{"compound": "Fe7LaO12", "space_group": "Im-3", "method": "r2SCAN+U", "ρ [g cm⁻³]": 5.65}
{"compound": "CoPtP", "space_group": "Pnma", "system": "(302) surface, no spin", "method": "r2SCAN", "WF [eV]": 5.11}
{"compound": "Ge4Mo7Si12Ta", "space_group": "P4/mmm", "system": "H interstitial (H_i)", "method": "r2SCAN", "binding energy (BE) of one additional H atom [eV]": -1.01, "volume change on inserting one H atom [Å3]": 3.3, "change in the cell's net magnetic moment due to a single hydrogen interstitial [μ_B]": 0.00}
{"compound": "CoCrSi2", "space_group": "P2_1", "method": "r2SCAN", "net magnetic moment μ [μ_B/atom]": 0.20}
{"compound": "HfO7Sb2", "space_group": "C2/c", "method": "r2SCAN", "calculated Eg [eV]": 2.34}
{"compound": "Dy7As3Se6", "space_group": "P-31m", "method": "r2SCAN", "bulk modulus K [GPa]": 55}
{"compound": "Ni2PtS", "space_group": "I4/mmm", "method": "r2SCAN", "average volume per atom [Å3/atom]": 15.3}
{"compound": "Cu3ZnInSnO6", "space_group": "C2", "method": "HSEsol", "average volume per atom [Å3/atom]": 12.5}
{"compound": "AsSiZr2", "space_group": "P6_3/mmc", "system": "(10-12) surface plane", "method": "r2SCAN", "WF [eV]": 3.11}
{"compound": "pyrochlore yttrium digermanate", "method": "HSE06", "calculated lowest direct bandgap [eV]": 5.40, "calculated band gap including spin-orbit coupling [eV]": 5.29, "ρ [g cm⁻³]": 5.97, "energy relative to competing phases [meV atom⁻¹]": 11}
{"compound": "N3ScZr2", "space_group": "Pnma", "system": "(101) surface plane", "method": "r2SCAN", "WF [eV]": 1.96}
{"compound": "CrGaO3", "space_group": "R3c", "system": "ion: O, by: vacancy, directions: 1", "method": "HSE06 (on a learned potential's structures, which DFT didn't relax again where its forces were small, with any size correction from that potential's own relaxations, and in HSE06's lattice)", "remark": "here with no correction for the supercell's size", "activation energy for oxygen migration by the vacancy mechanism along the most favourable path, calculated with HSE06 [eV]": 1.28}